- PdAuSn6Sb2 in C2, no. 5: r2SCAN atomic volume 25.2 Å³ per atom
- TiTa2Mo5 in I4/mmm: r2SCAN lattice parameter a 6.372 angstrom, unit-cell parameter c 6.377 angstrom, crystallographic density Dx 11.41 g/cm³, mean NN distance 2.760 angstrom, mean Ta–neighbor distance (8 nearest neighbors) 2.760 angstrom
- CdHg2ZnS4 in P3m1, no. 156: PBEsol atomic volume 23.6 Å³ per atom
- Sc2NiAl4Ge2(001) surface in I4/mmm, no. 139, 9.3 Å thick: vdW-DF3-opt1 calculated band-gap energy 0.00 eV
- Ta5Mo2(100) surface in I4/mmm, no. 139, 6.4 Å thick: r2SCAN+SOC workfunction 3.89 eV
- LuBiO4(001) surface in P2/c, no. 13, 5.4 Å thick: vdW-DF2 (remark: doubtful: it includes the strain energy of another functional's geometry) specific surface energy 0.91 J/m2
- 4H(a)-TaSe2: HSE06+D3(BJ) calculated band-gap energy 0.00 eV; vs experiment: TaSe2 (phase not stated): band gap = 0 eV (a metal, no gap)
- In3Ga2Te3Se2 in I4/mmm, (100) surface, 8.3 Å film: optPBE-vdW (remark: doubtful) workfunction 4.85 eV
- ordered SnS1.75Te0.25 in Pm, no. 6, In_Sn defect (site 2 of 4), 12.5% In-doped: optB88-vdW (remark: doubtful: the average over energy may be far from the value at the Fermi level itself, and can even change the other way) electronic density of states near the Fermi level (within about 0.4 eV) 0.383 states/eV per atom
- GeSb3Se6 in P1, Cl substituting for Se (next to 1 Ge and 1 Sb), 1 in 18: r2SCAN+D3(BJ) (remark: doubtful: it includes the strain energy of another functional's geometry) substitution energy -0.67 eV
- Pd8AgZn2 in C2/m, neutral H interstitial, 33-atom cell: HSE06 electronic density of states near the Fermi level (within about 0.4 eV) 0.411 states/eV per atom
- Y3CoTe in P21/m: LDA (remark: doubtful: it includes the strain energy of another functional's geometry) ΔEf -0.70 eV/atom
- Co5PdHfGe4 in Amm2: AM05 electronic density of states near the Fermi level (within about 0.4 eV) 0.744 states/eV per atom
- ScInS3 in Cmc21, sheet, 1 layer: LDA calculated band-gap energy 1.86 eV
- CsKAcBiTe4 in P2/m, no. 10: revPBE0 calculated band-gap energy 2.63 eV
- PdSe6Cl2 in P2_1/c, no. 14: LDA calculated largest energy gap near the Fermi level 0.932 eV, calculated HOMO-LUMO gap 0.932 eV
- CaRuGa2(100) surface in Pnma, no. 62, 11.0 Å thick: PBEsol electronic density of states near the Fermi level (within about 0.2 eV) 0.549 states/eV per atom
- KAg2SbSe4(100) surface in I-42m, no. 121, 10.5 Å thick: HSE06 (remark: doubtful: the cells may differ in a second way, such as a distortion that only some of them made, so their differences needn't come from the stated change) mean NN distance 2.628 angstrom
- SrPdP in P213, (001) surface, 9.5 Å film: r2SCAN workfunction 3.52 eV
- PdBi2MnO6 in R3, no. 146, Fe_Mn defect, on 1 of 4 sublattice sites: PBEsol (remark: not the ground state; doubtful) total magnetization of the cell 5.011 μ_B
- BaAuAl2Ge in I4mm, no. 107, neutral Al_Au defect, 25-atom simulation cell: PBEsol electronic density of states near the Fermi level (within about 0.4 eV) 0.312 states/eV per atom
- Al2B4AsP3Sb2 in Cm, no. 8: HSE06 bulk modulus K 109 GPa
- ZrAg5 in C2/m, no. 12: PBEsol bulk modulus K 119 GPa
- ScCoPtGa in F-43m, (110) surface, 6.5 Å film: PBEsol+DMFT max. long-lived d moment (PM state) 0.604 μ_B, largest unscreened (instantaneous) d-shell local moment 1.518 μ_B, quasiparticle mass renormalization 1.407
- BiSeBr, neutral V_Se defect in a sheet, 36-atom supercell, referenced to the pure elements: r2SCAN+rVV10 (remark: doubtful: it includes the strain energy of another functional's geometry) defect formation energy 2.14 eV
- YPd2Sb in P63/mmc, (10-10) surface, 11.7 Å film: vdW-DF2 (remark: doubtful: it includes the strain energy of another functional's geometry) specific surface energy 0.96 J/m2
- TiMnO4 in P2/c: SevenNet-0 (machine-learned potential) (remark: not the ground state) atomic volume 10.1 Å³ per atom
- ordered Si0.5Ge0.25Sn0.25 in R3m, no. 160, Bi_Sn defect (site 1 of 2), on 1 of 8 sublattice sites: HSE06 calculated largest energy gap near the Fermi level 0.305 eV, calculated HOMO-LUMO gap 0.000 eV
- CaMgCu in P31m, no. 157, neutral V_Mg defect, 27-atom simulation cell: r2SCAN electronic density of states near the Fermi level (within about 0.4 eV) 0.560 states/eV per atom
- Hf2Au2In(100) surface in P4_2/mnm, no. 136, 11.2 Å thick: HISS (remark: doubtful: it includes the strain energy of another functional's geometry) specific surface energy 1.94 J/m2
- Sr2TiPbO6 in P2_1/c, no. 14, N_O defect (site 2 of 3), on 1 of 24 sublattice sites: HSE06 calculated largest energy gap near the Fermi level 2.370 eV, calculated HOMO-LUMO gap 2.370 eV, total magnetization of the cell 1 μ_B, maximum site-projected spin moment 0.727 μ_B
- CaPtP in Pmc21, (110) surface, 3.8 Å film: HSE06 calculated smallest direct gap 1.016 eV